Simulation summary

FeCoPt2O6 in Cmmm by r²SCAN => mean distance from Fe to its 4 nearest neighbours 2.111 Å